Within DFT-PBE, HfCrN$_{2}$ (P-6) (lattice parameters set to HfMoN$_{2}$ values) (remark: doubtful) is found to have a mean distance to the nearest neighbour of 2.023 Å and a mean distance from the Cr site to its first shell of neighbours of 2.066 Å.

Within DFT (r2SCAN), In2GaPAs2 (P3m1) is found to have a computed smallest direct gap of 0.390 eV.